Computed values

According to PBE, a sheet of NaIn2Ga3O6 (remark: doubtful) has a work function of 4.11 eV. At the PBEsol level, the (100) surface of TaNi3 in Pmmn (6.4 Å film) shows a work function of 4.68 eV. According to PBEsol, substitutional Si on the Sc site (SiSc) in a sheet of ScTeCl (doped with 25% silicon, biaxially strained in-plane by +1%) (remark: doubtful) has a work function of 4.79 eV. According to PBEsol, the B2NP(11-20) surface in R3m (4.3 Å thick) has a work function of 5.49 eV. According to optB88-vdW, the orthorhombic PtSi(0 1 0) surface in Pnma (3.6 Å thick) has a work function of 5.25 eV. Experimentally, PtSi (Pnma) has a work function of 5.4 eV (300 K). According to PBEsol, the FeCo(0 0 1) surface in Imma (11.9 Å thick) has a work function of 5.01 eV. At the PBE level, the Al2NiRu(1 1 0) surface in P4/mmm (12.6 Å thick) shows a work function of 4.78 eV. At the PBE level, the (100) surface of Ru3Ir in Imm2 (8.1 Å film) shows a work function of 4.61 eV. According to PBE, the SnPb3(0001) surface in P6_3/mmc (8.5 Å thick) has a work function of 3.87 eV. According to RPBE, the K(1 1 1) surface in Im-3m (21.4 Å thick) has a work function of 1.99 eV. Experiment gives K (bcc, Im-3m) a work function of 2.24 eV. At the PBEsol level, the IrRu(11-20) surface in P-6m2 (8.1 Å thick) shows a work function of 4.85 eV. At the LDA level, the Al2NiCo(1 0 0) surface in P2_1 (13.8 Å thick) shows a work function of 4.60 eV. According to PBE, the RhSi(0 0 1) surface in P2_1/c (10.2 Å thick) has a work function of 4.60 eV. At the PBE level, the (10-10) surface of WN in P63mc (5.0 Å film) shows a work function of 4.94 eV. As measured, WN (phase not stated) has a work function of 5 eV. According to r2SCAN+SOC, the Al2CuAg(11-20) surface in P-6m2 (4.3 Å thick) has a work function of 4.40 eV. At the PBEsol level, the (10-10) surface of RhCo in R-3m (6.0 Å film) shows a work function of 4.74 eV.